First-principles data

HSE06 at r2SCAN's lattice run on hexagonal GeO2, H_i-N_O, charge 0, C1 symmetry finished: d(H···O) from the defect H to the closest acceptor it faces = 2.249 Å, N-H bond distance at the defect site = 1.018 Å